Formula; Space group; Case; Method; Remark; Result
monoclinic NaBr·2H2O(001) surface; P21/c, #14; top layer Na, then H; r²SCAN+rVV10; -; outer atoms move out from slab middle (Na) -1.49 Å
LiTa3O8; C2/c; (110) surface, ending in O over O; r2SCAN meta-GGA; -; surface energy 1.02 J/m2
orthorhombic BaLaAgSe2S; Cmcm, #63; F replacing S, growth conditions giving the lowest defect formation energy; r²SCAN+rVV10 with HSE06 band edges; -; "formation energy with Fermi level at valence band top (charge +1) 0.71 eV; formation energy with Fermi level at valence band top (charge -1) 4.55 eV"
CsScMo2O8; P-3m1; Zr on Sc's site; r²SCAN with HSE06 band edges; further charges may be stable; "transition level above valence band (+1/0) 3.94 eV; transition level below conduction band (+1/0) 1.27 eV"
Cd0.114Zn0.886Te; F-43m, #216; random-alloy phase; r²SCAN+rVV10; -; "mean nearest neighbour distances (Cd–Te) 2.79 Å; mean nearest neighbour distances (Zn–Te) 2.64 Å"
zinc-blende AlAs; F-43m; Al vacancy; r²SCAN with HSE06 band edges; further charges may be stable; "unpaired electrons (charge +1) 0.00; unpaired electrons (charge -1) 2; unpaired electrons (charge -2) 1; unpaired electrons (charge -3) 0.00"
TbCu4Au; F-43m; (111) surface, ending in 3 Cu over Tb; r2SCAN meta-GGA; -; work function 4.73 eV
orthorhombic LaPt(001) surface; Cmcm, #63; top layer LaPt, then LaPt; r2SCAN meta-GGA; -; tensile surface stress averaged over directions 1.3 N/m
trigonal Li2UCl6; P-31c, #163; -; r²SCAN+rVV10; -; magnetisation 0.11 T
Bi2Te2Se0.133S0.867; R-3m; random alloy; HSE06 hybrid DFT; -; calculated band gap 0.75 eV
orthorhombic ZrBi(010) surface; Cmcm, #63; top layer Bi, then 2 Bi; r2SCAN meta-GGA; -; tensile surface stress averaged over directions 2.1 N/m
tetragonal Zn4BeS5; I-4m2, #119; neutral missing Zn atom, lattice site 4e, (x, y, z) = (0, 0, 0.2), at the Zn-rich chemical potential; r2SCAN meta-GGA; -; "unrelaxed formation energy 4.69 eV; change of net moment 0.0 μB"
α-LaB3O6; -; O interstitial, growth conditions giving the lowest defect formation energy; r²SCAN with HSE06 band edges; further charges may be stable; "formation energy with Fermi level at valence band top (charge 0) 2.60 eV; formation energy with Fermi level at valence band top (charge -1) 4.64 eV; formation energy with Fermi level at valence band top (charge -2) 6.94 eV"
BaSi(PO4)2; C2/m; Cl on O's site, site 4i at 0.32 0 0.88; r²SCAN with HSE06 band edges; -; "transition level above valence band (+1/-1) 4.20 eV; transition level below conduction band (+1/-1) 3.19 eV"
CuMg2InS4; I-42m; In vacancy; HSE06 hybrid DFT; further charges may be stable; "transition level above valence band (-2/-3) 1.92 eV; transition level below conduction band (-2/-3) 0.49 eV"
triclinic TaMo4S10; P1, #1; -; r²SCAN+rVV10; -; calculated layer band gap 0.00 eV
zircon-type LaVO4(110) surface; -; top layer 2 O, then LaV, from the bulk band edges; HSE06 hybrid DFT; -; ionization energy 8.41 eV
CsCdAsSe3; P21/c; interstitial H; r²SCAN+rVV10 with HSE06 band edges; further charges may be stable; "zero phonon line (hole capture at charge -1) 1.46 eV; relaxation energy (hole capture at charge -1) 0.87 eV; emission peak if radiative (hole capture at charge -1) 0.59 eV; emission width at 300 K (hole capture at charge -1) 0.51 eV"
polar orthorhombic HfO2; Pca21, #29; interstitial Mo (Mo_i) diffusion, 2+ charge state; r2SCAN meta-GGA; "If the spin changes on the way, to 2 unpaired electrons, the barrier in r2SCAN could be as low as 2.79 eV; If the spin changes on the way, to 2 unpaired electrons, the barrier in HSE06 could be as low as 2.98 eV"; "migration barrier (along [1 0 0]) 2.91 eV; upper bound on the migration barrier (within the (0 1 0) plane) 3.16 eV; upper bound on the migration barrier (in all three dimensions) 3.93 eV"
orthorhombic K3Ag2F7(001) surface; Ccce, #68; top layer 2 F, then K3Ag2F3; r2SCAN meta-GGA; -; work function 6.04 eV
double perovskite Sr2YSbO6; -; Zr replacing Y; DD-RSH-CAM; -; "transition level above valence band (+1/-1) 5.97 eV; transition level below conduction band (+1/-1) 1.36 eV; transition level above valence band (-1/-3) 6.18 eV; transition level below conduction band (-1/-3) 1.14 eV"
Zr0.9Hf0.1O2; P21/c, #14; random-alloy phase; HSE06 hybrid DFT; -; calculated band gap 5.23 eV
CuIn0.233Rh0.767O2; R-3m, #166; random-alloy phase; r2SCAN meta-GGA; -; formation energy -0.92 eV/atom
rhombohedral Ba2CdB6O12(01-15) surface; R-3, #148; top layer O, then O and O; r2SCAN meta-GGA; -; surface energy 0.43 J/m2